Simulation summary

According to PBEsol, Zn$_8$N$_4$HF$_3$ (space group C222, #21) has a mean electron mass of 0.32 m_e.

At the PBEsol level, a (001)-oriented film of TiO$_2$ (around 7 angstroms thick, outermost titanium swapped out for hafnium) shows an ionization energy of 4.65 eV.